Computed values

We ran GGA-PBEsol on the perovskite modification of LaScO₃ ((111) film, biaxial ε∥ = 0%, SG Pnma) (remark: not checked against measurements; functionals give different space groups) and found that its strain energy relative to the unstrained cell is 4.4 meV per formula unit and its average in-plane normal stress (positive in tension) is 1.1 GPa.

When an inhibitor layer of diethyl sulfide (bound by Et2S → C2H5S* + C2H5*) on clean TiN(100) surface (cell footprint 1.78 nm²) is calculated with optB88-vdW//r²SCAN+rVV10 (remark: r2SCAN+rVV10 missed its lab check on layers' densities and losses; its electronic state is in doubt), the reaction energy per added molecule from 2.2 to 2.8 per nm² is -0.42 eV.

We ran transition-state theory on RPBE//r²SCAN+rVV10 on the reaction Sn (second layer) + Si (top layer) → Sn (top layer) + Si (second layer) (direct exchange between the top two layers; the two bonded atoms swap places directly, with no adatom or vacancy to help) on clean Si(001)-2×1, strained by +1.5% in its plane (2.44 nm² cell) (remark: not checked against measurements; a bare dimer is flat rather than buckled in some state; on this stretched face a flat dimer may be lower) and found that its log10 of the rate constant in s⁻¹ at 400 °C is 5.7, its log10 of the rate constant in s⁻¹ at 600 °C is 7.5, its log10 of the rate constant in s⁻¹ at 800 °C is 8.5 and its log10 of the rate constant in s⁻¹ at 1000 °C is 9.3.

We ran r²SCAN on an O atom (neighbours Zn at 1.90 Å (which has 4 O), Zn at 1.91 Å (4 O), Zn at 1.97 Å (4 O); 3.0 Å from the defect) at an O vacancy holding one H (charge -1; as H on metal; the missing O was bonded to 2 Ga and 1 Zn; nearest metals Ga at 1.6 Å, Zn at 2.0 Å, In at 3.0 Å, Zn at 3.2 Å and Zn at 3.4 Å) in amorphous In-Ga-Zn oxide (In:Ga:Zn = 1:1:2) (remark: not checked against measurements; a learned potential made the glass; it may ionize in a larger cell; metals trap two of the electrons, and in HSE06 such forms are almost never as stable as charge +1; includes a lasting rearrangement of the glass; without the cell's charged background, about 0.2 eV higher per unit of positive charge; with the core hole its sign may differ) and found that its ΔEB(O 1s, initial state) with respect to the pristine-film O average is -0.65 eV and its initial-state ΔBE(O 1s) vs. the same atom without the defect is -0.57 eV.